DFT results

1. YTe₃ (space group No. 63): r2SCAN+rVV10 width of the hyperbolic range of photon energy 1.92 eV, chroma C* 24, lightness L* 73, redness a* 17, yellowness b* 16, least plasma energy over polarisations 0.62 eV
2. SnSbTe (space group P-3m1): DFT-r2SCAN width of the hyperbolic range of photon energy 0.00 eV, chroma C* 3, lightness L* 74, redness a* 0.00, yellowness b* -3, share of sunlight that a flat surface absorbs 54 %
3. Li2RhIn (space group F-43m): DFT-r2SCAN width of the hyperbolic range of photon energy 0.00 eV, chroma C* 8, lightness L* 84, redness a* 0.00, yellowness b* 8, least plasma energy over polarisations 6.22 eV
4. Hf3Rh5 (space group Pbam): DFT-r2SCAN width of the hyperbolic range of photon energy 0.00 eV, chroma C* 5, lightness L* 77, redness a* 2, yellowness b* 4, least plasma energy over polarisations 2.81 eV
5. Li₂Sn₅ (space group No. 127): DFT-r2SCAN width of the hyperbolic range of photon energy 0.00 eV, chroma C* 1, lightness L* 95, redness a* -1, yellowness b* 0.00, least plasma energy over polarisations 7.45 eV
6. Li₅Pt₃Sb₄ (space group No. 215): DFT-r2SCAN width of the hyperbolic range of photon energy 0.00 eV, chroma C* 38, lightness L* 87, redness a* -5, yellowness b* 37, least plasma energy over polarisations 3.99 eV
7. ThSbSe (space group P4/nmm): r2SCAN+rVV10 width of the hyperbolic range of photon energy 0.68 eV, chroma C* 9, lightness L* 64, redness a* 2, yellowness b* -9, least plasma energy over polarisations 1.31 eV
8. BaGe (space group No. 63): DFT-r2SCAN width of the hyperbolic range of photon energy 0.00 eV, chroma C* 4, lightness L* 70, redness a* 1, yellowness b* -4, least plasma energy over polarisations 0.84 eV
9. MgPtAl (space group No. 129): DFT-r2SCAN width of the hyperbolic range of photon energy 0.00 eV, chroma C* 7, lightness L* 89, redness a* 0.00, yellowness b* 7, least plasma energy over polarisations 6.01 eV
10. Ca₂GaGeN₂ (space group No. 99): r2SCAN+rVV10 width of the hyperbolic range of photon energy 1.64 eV, chroma C* 23, lightness L* 75, redness a* 2, yellowness b* 23, least plasma energy over polarisations 1.78 eV
11. SrRe2P2 (space group I4/mmm): DFT-r2SCAN width of the hyperbolic range of photon energy 0.37 eV, chroma C* 23, lightness L* 77, redness a* 0.00, yellowness b* 23, least plasma energy over polarisations 2.24 eV
12. Ba₃Al₄Ge₄ (space group No. 71): DFT-r2SCAN width of the hyperbolic range of photon energy 0.00 eV, chroma C* 5, lightness L* 78, redness a* 2, yellowness b* -4, least plasma energy over polarisations 2.90 eV
13. PrPdSi3 (space group I4mm): DFT-r2SCAN width of the hyperbolic range of photon energy 0.00 eV, chroma C* 1, lightness L* 80, redness a* 1, yellowness b* 0.00, least plasma energy over polarisations 3.07 eV
14. Na₂Au (space group No. 140): DFT-r2SCAN width of the hyperbolic range of photon energy 0.00 eV, chroma C* 10, lightness L* 90, redness a* -1, yellowness b* 10, least plasma energy over polarisations 4.35 eV
15. ZrCuSb (space group P63/mmc): DFT-r2SCAN width of the hyperbolic range of photon energy 0.00 eV, chroma C* 2, lightness L* 77, redness a* -1, yellowness b* 2, least plasma energy over polarisations 2.52 eV
16. CaPd₂Be₂ (space group No. 139): DFT-r2SCAN width of the hyperbolic range of photon energy 0.00 eV, chroma C* 17, lightness L* 87, redness a* -3, yellowness b* 16, least plasma energy over polarisations 3.56 eV
17. Chevrel phase LuMo₆S₈: DFT-r2SCAN width of the hyperbolic range of photon energy 0.00 eV, chroma C* 7, lightness L* 74, redness a* 0.00, yellowness b* 7, least plasma energy over polarisations 0.99 eV
18. Pd5GaAs (space group P4/mmm): DFT-r2SCAN width of the hyperbolic range of photon energy 0.00 eV, chroma C* 6, lightness L* 85, redness a* -1, yellowness b* 6, least plasma energy over polarisations 2.97 eV
19. BiThTe (space group No. 71): r2SCAN+rVV10 width of the hyperbolic range of photon energy 0.00 eV, chroma C* 5, lightness L* 70, redness a* -4, yellowness b* -1, share of sunlight that a flat surface absorbs 55 %
20. Hf₃SnC₂ MAX phase: DFT-r2SCAN width of the hyperbolic range of photon energy 0.00 eV, chroma C* 3, lightness L* 76, redness a* 2, yellowness b* 3, least plasma energy over polarisations 3.99 eV
21. BaGe3 (space group I4/mmm): DFT-r2SCAN width of the hyperbolic range of photon energy 0.27 eV, chroma C* 3, lightness L* 80, redness a* 0.00, yellowness b* 3, least plasma energy over polarisations 1.89 eV
22. T2-Ta₅SiB₂: DFT-r2SCAN width of the hyperbolic range of photon energy 0.00 eV, chroma C* 3, lightness L* 76, redness a* 2, yellowness b* 3, least plasma energy over polarisations 3.54 eV
23. Mg₂Hg₂In (space group No. 107): DFT-r2SCAN width of the hyperbolic range of photon energy 0.00 eV, chroma C* 1, lightness L* 95, redness a* 0.00, yellowness b* 1, least plasma energy over polarisations 8.08 eV
24. Ca₂Zn₆Ge₃ (space group No. 189): DFT-r2SCAN width of the hyperbolic range of photon energy 0.11 eV, chroma C* 6, lightness L* 77, redness a* 0.00, yellowness b* -6, least plasma energy over polarisations 2.19 eV
25. K4Na4Ni3Ga4 (space group P-3m1): r2SCAN+rVV10 width of the hyperbolic range of photon energy 0.00 eV, chroma C* 16, lightness L* 83, redness a* 0.00, yellowness b* 16, least plasma energy over polarisations 1.28 eV
26. Bi2SeI (space group R-3m): DFT-r2SCAN width of the hyperbolic range of photon energy 0.00 eV, chroma C* 4, lightness L* 70, redness a* 1, yellowness b* -4, share of sunlight that a flat surface absorbs 60 %
27. Hf₃TcCl₂ (space group No. 99): DFT-r2SCAN width of the hyperbolic range of photon energy 0.25 eV, chroma C* 4, lightness L* 73, redness a* -1, yellowness b* 4, least plasma energy over polarisations 0.45 eV
28. Li₂In₃ (space group No. 123): DFT-r2SCAN width of the hyperbolic range of photon energy 0.00 eV, chroma C* 0.00, lightness L* 93, redness a* 0.00, yellowness b* 0.00, least plasma energy over polarisations 5.11 eV
29. LiAgAu₂ (space group No. 123): DFT-r2SCAN width of the hyperbolic range of photon energy 0.00 eV, chroma C* 20, lightness L* 89, redness a* 3, yellowness b* 20, least plasma energy over polarisations 6.96 eV
30. K₅Li₄Au (space group No. 164): DFT-r2SCAN width of the hyperbolic range of photon energy 0.00 eV, chroma C* 6, lightness L* 90, redness a* 2, yellowness b* -6, least plasma energy over polarisations 3.32 eV
31. CaMgGa6B2 (space group P3m1): DFT-r2SCAN width of the hyperbolic range of photon energy 0.00 eV, chroma C* 0.00, lightness L* 92, redness a* 0.00, yellowness b* 0.00, least plasma energy over polarisations 1.80 eV
32. CaMg2Hg (space group Cmcm): DFT-r2SCAN width of the hyperbolic range of photon energy 0.00 eV, chroma C* 4, lightness L* 87, redness a* 0.00, yellowness b* -4, least plasma energy over polarisations 4.10 eV